Calculated properties

compound & space group & system & method & remark & result \\
\hline
reaction Ni(Me-amd)* → Ni* + Me-amd* on Si-terminated NiSi2(111) precovered with 15.6 Ni per nm² & - & 1.15 nm² cell, Me-amd: N,N'-dimethylacetamidinate & rev-vdW-DF2 & the saddle has no imaginary mode on a rigid slab & Ni–N distance in the transition state, breaking bond 2.97 Å; transition-state net Bader charge of the adsorbate -0.62 e; ZPE correction to the forward barrier 0.00 eV \\
amorphous In-Ga oxide (In:Ga = 1:5) & - & O atom (neighbours Ga at 1.85 Å (which has 4 O), Ga at 1.97 Å (5 O), In at 2.07 Å (4 O)), defect-free, quenched sample 7, 1 eV broadening, energy scale calibrated to ZnO's measured peak & r2SCAN with half a core hole & such values missed their lab check; a learned potential made the glass & O K-edge absorption threshold (taken at a cross-section of 0.25 Mb) 531.69 eV; normalized first moment of the O K-edge XAS spectrum over 528–548 eV 538.96 eV; O K-edge XAS peak position (1st of 2 peaks) 535.0 eV; energy of the 2nd of 2 maxima in the oxygen K-edge X-ray absorption spectrum 539.4 eV \\
β-Si$_3$N$_4$(10-10) (4.5 NH$_2$/nm², 4.5 NH/nm²) & - & F atom (bonded to W; one of 6 alike) of intact adsorbed WF6, coverage 0.76 × 10¹⁴ cm⁻² & r2SCAN ΔSCF on r2SCAN+rVV10 geometries & its lab check passed, but had no case like this; a bond of the surface opens; less sure, as electrons probably drifted into a level that the hole pulls down & F 1s binding energy (referenced to the vacuum level of the adsorbate-free surface, calibrated to one measured line) 688.87 eV \\
Ge–Si oxidation reaction between HO$_2$⁻ and the GeH$_2$(SiH$_3$)–SiH$_3$ molecular cluster model of SiGe in aqueous solution & - & microsolvated by 4 additional H2O, c(etchant) = 1 mol/L, oxidation in multiple steps & ωB97M-V/C-PCM//B3LYP-D4 & this method missed its lab check; ωB97M-V's barriers for Ge and SiGe are far above those from measured etch rates & Gibbs energy of activation at 25 °C taken as the largest increase from the reactants or any preceding minimum 36.7 kJ mol⁻¹; log10 of the Eyring rate constant per bond (s⁻¹) at 25 °C and 1 M etchant 6.4 \\
pristine GaAs (110) facet & - & surface Ga atom (bonded to 2 As, and to 2 O of the adsorbate; 0.3 Å below the adsorbate-free surface's top heavy atom) beside intact adsorbed RuO4, coverage 0.74 × 10¹⁴ cm⁻² & r2SCAN ΔSCF on r2SCAN+rVV10 geometries & its lab check passed, but had no case like this; partly dissociated, with a bond stretched by over 18%; its calibration, in a metal, may not carry over; a bond of the surface opens & Ga 2p3/2 binding energy (referenced to the vacuum level of the adsorbate-free surface, calibrated to one measured line) 1121.79 eV \\
substitutional Si on the Ta site in amorphous Ni$_{50}$Ta$_{50}$ & - & site average & r2SCAN & not checked against measurements; a learned potential made the glass; some hops differ from the host atom's; only 2 sites gave a value; sites were chosen for an easy hop of the host's atom & impurity–vacancy binding energy with a neighboring V_Ta (positive values mean attraction) -0.13 eV \\
non-crystalline In–Ga–Zn oxide with [In]:[Ga]:[Zn] = 1:1:2 & - & O atom (neighbours Ga at 1.85 Å (which has 4 O), Ga at 1.87 Å (4 O), Zn at 1.89 Å (4 O); 3.71 Å from the defect) at an O vacancy (charge 0; the missing O was bonded to 2 Ga and 1 Zn; nearest metals Zn at 1.5 Å, Ga at 1.8 Å, Ga at 2.1 Å, Zn at 3.1 Å and Zn at 3.3 Å) & r2SCAN with half a core hole & such values missed their lab check; a learned potential made the glass; includes a lasting rearrangement of the glass & oxygen K-edge absorption threshold shift ΔE relative to the same atom in the absence of the defect -0.17 eV; O K-edge NEXAFS centroid shift referenced to the same atom without the defect 0.37 eV \\
ZrO$_2$:(La,W) in the polar Pca2₁ phase, on 12.5% and 6.25% of cation sites respectively & - & unstressed, one Zr$_{26}$La$_4$W$_2$O$_{64}$ SQS, uniform polarization inversion, SA-type oxygen displacement across the cation planes, Pbcm structure on the path & LDA & the same calculation in r2SCAN+rVV10 missed its lab check; real films switch at far lower fields & theoretical intrinsic coercivity from the steepest slope of the polarization-reversal path, forward 15.9 MV/cm; intrinsic coercive field for backward switching, from the steepest slope of the energy path 17.4 MV/cm \\
Ga-site-doped GaP (F-43m) with 7.7×10²⁰ Sn atoms per cm³ (3.12% of that sublattice) & - & periodically repeated neutral dopants, lattice constants fixed at the undoped r2SCAN values, no SOC & TASK on r2SCAN geometries & the same calculation in HSE06 missed its lab check; the sampled k-points may miss some valleys & electron effective mass from the plasma frequency (undoped host in jellium, same n) 0.402 m_0; Drude plasma frequency of the pristine host with the same electron concentration and a uniform compensating background 1.63 eV \\
clean Si(001)-2×1 & - & band of the bend of SiH bonded to three Si (2 modes per cell) at the reacting site after the step Ge2H6(g) → Ge2H5* + H* (at neighbouring atoms of two dimers in one row (bare Si and bare Ge)), 2.4 nm² cell & rev-vdW-DF2 & the product may have lower forms & mean harmonic wavenumber weighted by IR intensity 601 1/cm \\
monoclinic hafnium(IV) oxide & P2$_1$/c & As dopant on a Hf site, defect charge +1, concentration 1e20 cm⁻³, carrier-phonon scattering not included & HSE06 (partly with r2SCAN force constants) + T-matrix and Boltzmann transport & the same calculation in r2SCAN missed its lab check on dopants that give free carriers; the host's anharmonic force constants fit less well than usual & average defect scattering rate of 1.5 THz phonons from mass contrast alone 0.36 ns⁻¹; average defect scattering rate of 2 THz phonons from mass contrast alone 1.2 ns⁻¹; average defect scattering rate of 3 THz phonons from mass contrast alone 7.9 ns⁻¹; average defect scattering rate of 4 THz phonons from mass contrast alone 29 ns⁻¹; average defect scattering rate of 6 THz phonons from mass contrast alone 43 ns⁻¹; average defect scattering rate of 8 THz phonons from mass contrast alone 43 ns⁻¹ \\
HCO adsorbed on Mo(110) precovered with 1.1 PhMe per nm² & - & supercell area of 1.75 nm² & rev-vdW-DF2 & - & d(C_ads–Mo_surf), shortest 2.13 Å; d(O_ads–Mo_surf), shortest 2.08 Å; C–H bond length in the adsorbate 1.10 Å; C–O bond length in the adsorbate 1.44 Å \\
non-crystalline In–Ga–Zn oxide with [In]:[Ga]:[Zn] = 1:2:1 & - & In atom (with a share of the trapped electrons; neighbours O at 2.15, 2.17, 2.25 and 2.30 Å; nearest metal Ga at 2.76 Å; 2.13 Å from the defect) at an O vacancy with one H 3.9 Å away (charge -1; as H on metal; the missing O was bonded to 2 Ga and 1 Zn; the metals nearest to the vacant site are Ga at 1.3 Å, Ga at 2.1 Å, In at 2.1 Å, Ga at 3.3 Å and Ga at 3.4 Å) & r2SCAN & a learned potential made the glass; metals trap two of the electrons, and in HSE06 such forms are almost never as stable as charge +1 & sphere-projected s population difference for the same atom (defective minus defect-free) 0.14 \\
CH$_3$NHCH$_2$CH$_2$N(CH$_3$)CH$_3$* → CH$_3$N(CH$_3$)CH$_2$CH$_2$NCH$_3$* + H* on the Al-terminated Ni$_2$Al$_3$(10-11) surface & - & - & r2SCAN+rVV10//rev-vdW-DF2 & not checked against measurements & ΔE$_{rxn}$ (species adsorbed separately) -0.83 eV \\
OH⁻-induced splitting of Al(OH)$_2$(H$_2$O)-AsH$_2$ (AlAs model cluster) at its Al–As bond under aqueous conditions & - & hydrolysis reaction, 3 additional explicit waters, etchant concentration 1 mol/L & B3LYP-D4/C-PCM & this method missed its lab check; the metal has fewer neighbors than in many solids, so may react far more easily than its film; the metal may hold too few waters; ωB97M-V's barriers on metals are below measured ones & increase in Gibbs energy at 25 °C across the pair of points setting the barrier in ωB97M-V 35.2 kJ mol⁻¹ \\
gas-phase oxidative addition Rh(EtCp) + CH3OH → RhH(CH3O)(EtCp) & - & - & ωB97X-D3(BJ) & - & reaction entropy ΔS$_r$ (298 K, 1 bar) -181.2 J/(mol K); ΔZPE_rxn -0.3 kJ mol⁻¹ \\
amorphous Ga-Zn-O with Ga:Zn = 1:5 & - & Zn atom (bonded to 4 O at 1.84 to 2.09 Å), non-defective cell, melt-quench realization 5 & LAK on r2SCAN geometries & such values missed their lab check; a learned potential made the glass & zinc-67 quadrupolar coupling C_Q -29.5 MHz \\
standard-density a-SiO$_2$ network prepared by the bond-switch technique & - & reaction Si-O + H2 → Si-H + H-O of one molecule with one Si-O bond, one site picked for a low-lying product, d(Si–O) = 1.64 Å, ∠Si–O–Si = 143°, attacked Si bound to 4 O, leaving O to 2 Si & r2SCAN+rVV10 & barely checked against measurements; the glass is a bond-switching model; probably about 0.2 eV too low, to judge by coupled cluster on molecules & E$_{TS}$ (vs. free gas + empty glass) 2.08 eV; ΔE‡ relative to the molecule's lowest minimum beside the bond 2.20 eV \\
CHCHCHC(ads) → CCHCHC(ads) + H(ads) on the Pt(111) surface & - & - & rev-vdW-DF2 & - & C–H distance in the transition state, breaking bond 1.51 Å; abs(ν$_{imag}$) at the TS, rigid slab 802 1/cm; transition-state net Bader charge of the adsorbate -0.30 e; ZPE correction to the forward barrier -0.15 eV \\
gaseous IrO2H & - & name: hydridodioxoiridium & binary-encounter-Bethe (BEB) theory on G0W0 levels//ωB97X-D3(BJ) & not checked against measurements & 12 eV total electron ionisation (EI) cross-section 0.120 Å²; 15 eV total electron ionisation (EI) cross-section 0.805 Å²; 20 eV total electron ionisation (EI) cross-section 2.60 Å²; 30 eV total electron ionisation (EI) cross-section 5.25 Å²; 50 eV total electron ionisation (EI) cross-section 7.66 Å²; 70 eV total electron ionisation (EI) cross-section 8.39 Å² \\
amorphous In-Ga oxide (In:Ga = 1:2) & - & O atom (bonded to 3 In and 1 Ga; 3.26 Å from the defect) at an O vacancy holding one H (charge -1; as H on metal; the missing O was bonded to 2 In and 2 Ga; nearest metals In at 1.8 Å, Ga at 2.0 Å, In at 2.1 Å, Ga at 2.5 Å and Ga at 3.7 Å) & LAK on r2SCAN geometries & such values missed their lab check; a learned potential made the glass; metals trap two of the electrons, and in HSE06 such forms are almost never as stable as charge +1 & NQCC C_Q for ¹⁷O 2.61 MHz \\
0.8 HF nm⁻² on initially bare hexagonal La$_2$O$_3$(0001) & - & 1.20 nm² supercell & r2SCAN+rVV10 & a rebuilt layer, which a real surface needn't reach; from a provisional projection & mean ICOHP in the starting surface of the lanthanum–oxygen back bonds that remain intact, surface La subsequently bonded to 1 added F -2.98 eV; post-modification mean ICOHP of surviving back bonds to O at surface La bonded to 1 added F -3.53 eV \\
a free-standing (-111) film of 6 cation layers cut from monoclinic (P21/c) ZrO2 & - & with 2 H2O taken up on each face, doped with 2 N for O and 1 O vacancy per 44 Å² cell, dopants in the second cation layer & PBEsol on r2SCAN+rVV10 geometries & the same calculation in r2SCAN+rVV10 missed its lab check & segregation energy relative to dopants at the film center (negative when segregation is favored) -0.041 eV per N \\
non-crystalline In–Ga–Zn oxide with [In]:[Ga]:[Zn] = 3:2:1 & - & O atom (bonded to 2 Ga and 1 Zn at 1.85 to 2.07 Å), non-defective cell, melt-quench realization 5 & LAK on r2SCAN geometries & such values missed their lab check; a learned potential made the glass & NQCC C_Q for ¹⁷O 5.29 MHz \\
uncovered (110) surface of GeO$_2$ with the rutile structure & - & ordered monolayer of the sulfonic acid C10H5F17O3S (R-SO3H → RSO3* + H*, R = 1H,1H,2H,2H-perfluorodecyl, H* on a surface anion), grafting density 3.74 molecules/nm², 2 per simulation cell & rev-vdW-DF2 & this kind of calculation missed its lab check; sensitive to the slab's thickness; such changes were mostly too negative & change in work function after coating, taken as the vacuum-level step with band bending neglected -0.19 eV \\
Ru(0001) (clean) & - & band of the C-H stretch of CH bonded to two C and two Ru (2 modes per cell) at the reacting site after the step RuCp2 → C10H9Ru* + H* (RuCp2 dissociates at a C-H bond of a ring), 1.0 nm² surface cell & PBEsol & not checked against measurements; the product may have lower forms & IR intensity per cell with the field normal to the surface 0.3 km/mol \\
IrAl & Pm-3m & Br trapped at a vacancy of Ir & RPBE on rescaled r2SCAN geometries & not checked against measurements; the real crystal is probably full of vacancies, unlike this ideal one; the small cell strains the interstitial, raising its energy & log₁₀ c$_v$ for 50% Br trapping at 100 °C (c$_v$ in vacancies per host atom) -67.4; log₁₀ c$_v$ for 50% Br trapping at 400 °C (c$_v$ in vacancies per host atom) -37.7; log₁₀ c$_v$ for 50% Br trapping at 800 °C (c$_v$ in vacancies per host atom) -23.9 \\
HCl* → Cl* + H* on Al-terminated Al$_3$Ti(110) with 11.4 Cl/nm² preadsorbed & - & supercell area of 1.4 nm² & rev-vdW-DF2 & not checked against measurements; the surface itself rearranges; the layer rearranges into a lower form than its reference; an adsorbed state may be short-lived; the layer has a lower arrangement that the search missed; may include a further rebuilding of the surface & ΔE$_{rxn}$ (species adsorbed separately) -0.73 eV \\
gas-phase formation of SnH$_3$Cl and HCl from SnH$_2$Cl$_2$ and H$_2$ by protonolysis & - & - & PBE0-D3(BJ)//ωB97X-D3(BJ) & - & heat of reaction ΔH at 298 K 70.4 kJ mol⁻¹ \\
cubic carborundum (SiC) & F-43m & interstitial Si at the Si core of the 90° Shockley partial, Burgers vector 1/6⟨112⟩, line along ⟨110⟩, glide plane (111), core structure: glide set, with the double-period reconstruction, one defect per 12.3 Å of line & dielectric-dependent r2SCAN hybrid on r2SCAN geometries & the same calculation in r2SCAN missed its lab check in Si; the core shifts or is rebuilt, so it depends on the defects' spacing; an electronic state is unsure & E$_b$ to the dislocation (E$_b$ > 0 attractive), E$_F$ at midgap, q$_{core}$ = +2, q$_{bulk}$ = +3 3.45 eV \\
diamond-cubic Ge & Fd-3m & P on Ge's site next to interstitial O, at the measured lattice, charge +1, Cs symmetry, atom: the defect's O, with 1 P and 1 Ge as neighbours & r2SCAN & - & Einstein frequency along the stiffest axis (all other atoms fixed) 877 1/cm; Einstein-oscillator wavenumber ν̃_E for one atom vibrating along its second-stiffest axis in an otherwise rigid lattice 276 1/cm; Einstein wavenumber along the softest principal axis (all other atoms fixed) 124 1/cm \\
β-gallium sesquioxide & - & complex formed by the O vacancy and a S dopant on an O site, on O bonded to 3 Ga at 1.91 Å on average and O bonded to 3 Ga at 1.91 Å on average, magnetization 0 μB per cell at charge +2 and 1 μB per cell at charge +1, not the lowest-energy form at charge +2 & HISS & one charge is never the lowest (negative U); this method missed its lab check & transition level ε(2+/+) measured from the VBM 4.04 eV; transition level ε(2+/+) measured down from the CBM 1.35 eV \\